Calculated properties

crystal; system; functional; remark; nuclear quadrupole coupling constant C_Q of ⁷¹Ga [MHz]
a-InGaZnO4 obtained at a quenching rate of 3 K ps⁻¹; Ga atom (bonded to 4 O at 1.81 to 1.84 Å), defect-free quenched configuration #7; HSE06 on r²SCAN geometries; "such values missed their lab check; a learned potential made the glass"; -5.8